First-principles data

When a (101) thin film of PtIr$_{2}$Ti$_{3}$ (approximately 11 Å in thickness, {301}-oriented in the parent tetragonal frame, nickel in place of the outermost iridium) is calculated with r2SCAN, the density of states within about 0.2 eV of the Fermi level is 0.638 states/eV per atom.
When CuZrGeAs(100) surface (P4/nmm) (thickness t = 7.4 Å) is calculated with r2SCAN, the density of states within about 0.2 eV of the Fermi level is 0.492 states/eV per atom.